DFT results

Formula, Space group, Case, Method, Remark, Result
HfCrRuAl, F-43m, "(110) surface, 6.6 Å film", mBEEF, -, magnetic moment per atom 0.82 Bohr magnetons per atom
Zn2V3O8, C2/m, "Nb substituting for V (site 1 of 2), 1 in 6", r2SCAN+D3(BJ)-ATM, doubtful, theoretical largest energy gap near the Fermi level 1.585 eV
Ga2IrCr, "Fm-3m, No. 225", "Si substituting for Ga (Si_Ga), 1/16 substitution", PBEsol+DMFT, -, largest long-lived d-shell local moment in the paramagnetic state 3.142 Bohr magnetons; largest unscreened (instantaneous) d-shell local moment 3.445 Bohr magnetons
NiZrSi, "Imm2, No. 44", -, HSE06, doubtful: it includes the strain energy of another functional's geometry, formation energy per atom -0.92 eV/atom
Al2Ga2Eu, "I4/mmm, No. 139", "(100)-oriented surface, film thickness 6.3 Å", PBEsol, doubtful, DOS within ~0.2 eV of E_F 1.304 states/eV per atom; electron spin polarization in an energy window around E_F 59.42 %
PbK2SeTe, "P2_1/m, No. 11", "(010)-oriented surface, film thickness 13.5 Å", HSEsol, -, theoretical band gap 1.80 eV
ZnHg5Te6, "Pmm2, No. 25", "In substituting for Hg (In_Hg) (site 1 of 3), 1/10 substitution", PBEsol, -, theoretical energy separation between the highest filled and lowest empty states 0.000 eV
Al6Fe5, "Immm, No. 71", "(001)-oriented surface, film thickness 5.9 Å", r2SCAN, doubtful: it includes the strain energy of another functional's geometry, γ_surf 1.80 J m-2
NiCoSi4, "Pmmn, No. 59", "Cu substituting for Co (Cu_Co), 1/4 substitution", r2SCAN, doubtful, energy of substitution 2.13 eV
AlTa6Ge, "Pm-3, No. 200", -, r2SCAN+rVV10, -, DOS within ~0.4 eV of E_F 1.004 states/eV per atom
PdAuCu3, C2/c, -, EAM (force field), without LO-TO splitting, highest Γ-point phonon frequency 221 cm⁻¹
In2BiSb3Te9, "Cm, No. 8", "isolated sheet, 2-layer stack", vdW-DF-C09, -, theoretical smallest valence-to-conduction band gap at the same k-point 0.188 eV
SrY4Se5, C2/m, "(100) surface, 11.8 Å film", r2SCAN+SOC, -, E_vac − E_F 3.20 eV
ordered Cd0.75Hg0.25O, "Pmn2_1, No. 31", "(110)-oriented surface, film thickness 9.6 Å", GAM, -, theoretical smallest valence-to-conduction band gap at the same k-point 0.689 eV
CrCsSe2, "R3m, No. 160", -, r2SCANh, -, magnetic moment per atom 0.75 Bohr magnetons per atom
Ga2PdRhLa, "I-4m2, No. 119", "Ag substituting for Pd (Ag_Pd), 1/5 substitution", r2SCAN+SOC, doubtful: it includes the strain energy of another functional's geometry, energy of substitution 1.47 eV